First-principles data

HSE06 hybrid DFT gives Pd at the Ti position in antiferrodistortive strontium titanate (charge -1, spin 1/2, about C1 symmetry, nucleus: O with 1 Ti at 1.88 Å, 1 Pd at 2.01 Å and 4 Sr at 2.67 to 2.86 Å, 2.01 Å from the atom with the most spin) (remark: some of the distortion may be the host's own) an a<sub>iso</sub>(¹⁷O) of -21.4 MHz, a ¹⁷O dipolar hyperfine coupling T (A∥ = a<sub>iso</sub> + 2T) of -3.43 MHz, a C<sub>Q</sub>(¹⁷O) of -5.02 MHz, a η<sub>Q</sub> of 0.01, a local spin population from Voronoi analysis of 0.018 electrons and a s-projected spin magnetization within the atom's PAW sphere of 0.002 electrons.

HSE06 hybrid DFT predicts that Au at the Al position in sapphire (alumina) (charge -1, spin 1/2, about C1 symmetry, nucleus: O with 3 Al at 1.82 to 1.95 Å and 1 Au at 2.28 Å, 2.28 Å from the atom with the most spin) has a p contribution to the site's PAW-sphere spin magnetisation of 0.081 electrons.

r2SCAN meta-GGA gives bulk GaP (F-43m) in which 3.12% of the gallium sites are occupied by cadmium (impurity density 7.7×10²⁰ cm⁻³) (periodic dopants in charge state q = 0, undoped lattice parameters from r2SCAN, w/o SOC) (remark: not checked against measurements) a shift of the valence band maximum on doping, referenced to the host atomic cores of 0.126 eV, a VBM spectral weight of 91 %, a Cd share of the VB edge of 3.5 %, a CBM shift upon doping, with host-core alignment of 0.061 eV, a Bloch spectral weight of the CB edge of 97 % and a cadmium character of the conduction band edge of 0.9 %.

r2SCAN meta-GGA gives an unsupported (001) film with a thickness of 2.85 nm, made of tetragonal TaP (tantalum phosphide) in I4<sub>1</sub>md (20 atomic planes, top and bottom surfaces differ, upper one terminated by Ta) (remark: not checked against measurements; magnetic here, unlike the bulk, perhaps spuriously) an energy per atom relative to the bulk crystal at 0 K of 0.178 eV per atom and a (E − E<sub>bulk</sub>)/A at 0 K (A the nominal surface area) of 2.58 J m-2.

DFT (PBEsol) predicts that the band of the Hf-N stretch of NH bonded to three Hf (mixed with the bend of NH bonded to three Hf; the higher in wavenumber of 2 such; one mode per cell) at the reacting site after the step N-H* + HfCl4 → N-HfCl3* + HCl on aminated monoclinic HfO2(001), with 3.8 bridging NH2 and 3.8 bridging OH per nm² (1.1 nm² cell) (remark: not checked against measurements; the product may have lower forms) has a per-cell infrared absorption intensity for light polarized normal to the surface of 5.0 km/mol.

r2SCAN ΔSCF on r2SCAN+rVV10 geometries gives a C atom (bonded to H, 2 C and Pt; one of 3 alike) of intact adsorbed Pt(MeCp)Me3 on hydroxylated monoclinic ZrO<sub>2</sub>(-111) surface (4.5 bridging OH/nm²) (coverage 0.75 × 10¹⁴ cm⁻²) (remark: its lab check passed, but had no case like this) a C 1s BE (vs. E<sub>vac</sub> of the adsorbate-free surface, one-point calibration to experiment) of 289.39 eV.

r2SCAN+rVV10 with HSE06 band edges predicts that W at the Pb position in rocksalt lead selenide in Fm-3m (remark: a lower state may be missing; a further charge may be stable; this method missed its lab check) has a q<sub>min</sub> (lowest stable charge state) of 0.00 e.

r2SCAN molecular dynamics predicts that one impact of a neutral 25 eV Xe atom on clean (110) surface of tungsten (θ = 0° from the surface normal, impact parameter b = 0.87 Å (W, top layer) and 0.84 Å (W, depth 2.1 Å), T<sub>slab</sub> = 0 K, depth = 0 at the topmost host atom, negative above) (remark: one trajectory, not a mean) has a potential energy gained by the system at time 60.8 fs of 11.27 eV, a potential energy gained by the system at time 89 fs of 12.48 eV, a potential energy gained by the system at time 137.9 fs of 12.04 eV, a potential energy gained by the system at time 161.4 fs of 13.68 eV, a potential energy gained by the system at time 184.9 fs of 12.90 eV and a potential energy gained by the system at time 231.8 fs of 8.57 eV.

harmonic transition-state theory on optB88-vdW//rev-vdW-DF2 predicts that the reaction Rh(acac)3* → Rh(CH3C(O)CHC(CH2)O)(acac)2* + H* on Rh(211) precovered with 0.6 CH3 per nm² (1.78 nm² cell, acac: acetylacetonate) (remark: the same calculation in rev-vdW-DF2 missed its lab check on clean surfaces' barriers; may be too fast, as any rise to the separated fragments isn't counted) has a log10(k<sub>1</sub>/s⁻¹), forward step, T = 200 °C of 6.6, a log10(k<sub>1</sub>/s⁻¹), forward step, T = 300 °C of 7.4 and a log10(k<sub>1</sub>/s⁻¹), forward step, T = 400 °C of 8.0.

rev-vdW-DF2 gives the reaction AlH2(Me-amd)* → AlH(Me-amd)* + H* on Al-terminated NiAl(100) (Me-amd: N,N'-dimethylacetamidinate) (remark: this method missed its lab check) an E<sub>TS</sub> − E<sub>IS</sub>, with the adsorbed reactant as initial state of 0.59 eV and an E<sub>TS</sub> − E(gas-phase reactant) of -3.11 eV.

rev-vdW-DF2 gives the band of the Si-O stretch of OH bonded to Si (mixed with the motion of the slab's own bonds; bend of OH bonded to Si; the higher in wavenumber of 2 such; 5 modes per cell) at the reacting site after the step O-H* + HfCp2Cl2 → O-Hf(C5H5)2Cl* + HCl on α-cristobalite SiO2(101) with 4.9 single silanols per nm² (1.6 nm² cell) (remark: the product may have lower forms) an average length of the bonds undergoing the stretching vibration of 1.635 Å.

HSE06 on r2SCAN geometries predicts that an O atom (bonded to 2 Ga and 2 Zn; 3.55 Å from the defect) at interstitial H (charge +1; as a hydroxyl; nearest metals Zn at 2.3 Å, Zn at 2.4 Å, Zn at 2.4 Å, Zn at 2.6 Å and Ga at 3.6 Å) in amorphous gallium-zinc oxide (1:1 Ga:Zn) (remark: such values missed their lab check; a learned potential made the glass) has a ¹⁷O quadrupolar coupling constant C_Q of 1.69 MHz.

r2SCAN on r2SCAN+rVV10 geometries gives intact adsorbed Si(nPr)Cl3 on adsorbate-free Cu(111) (coverage 1.14 × 10¹⁴ cm⁻²) (remark: at best metastable, as a reacted form is lower) a WF after adsorption of 4.38 eV.

r2SCAN meta-GGA predicts that the 9 O atoms (those within 4 Å of the defect) at interstitial H (charge -1; as H on metal; nearest metals Ga at 1.6 Å, In at 2.3 Å, Zn at 2.7 Å, In at 2.8 Å and In at 3.3 Å) in non-crystalline In–Ga–Zn oxide with [In]:[Ga]:[Zn] = 3:2:1 (remark: not checked against measurements; a learned potential made the glass; usually not the lowest form at this charge; without the cell's charged background, about 0.2 eV higher per unit of positive charge) has a mean initial-state O 1s core-level shift (CLS) in binding energy vs. the same atoms without the defect of -0.10 eV.

r2SCAN+rVV10 gives Br/Mo(100) with 2.5 Br atoms nm⁻² adsorbed on the originally clean surface (0.79 nm² surface cell) (remark: r2SCAN+rVV10's magnetism here may be an artefact) a N<sub>broken</sub> (back bonds, per cell) of 0.

HSE06 hybrid DFT predicts that a vacancy of Si next to interstitial H in 3C-SiC in F-43m (in its lowest form at each charge) (remark: the spin is unsure; not checked against measurements) has a defect relaxation volume for q = 0 of 4.1 Å³, a (dE_f/dε_∥)_min over orientations, (001) biaxial strain, tension positive, q = 0 of -92 meV/%, a maximum dE_f/dε over defect orientations for biaxial tensile strain in the (001) plane, charge state 0 of -71 meV/%, a lowest slope of formation energy vs. tensile strain among defect orientations, uniaxial stress along [110], charge 0 of -49 meV/% and a strain derivative of the defect formation energy for uniaxial stress along [110] (tensile strain positive), charge state 0, maximum over defect orientations of -29 meV/%.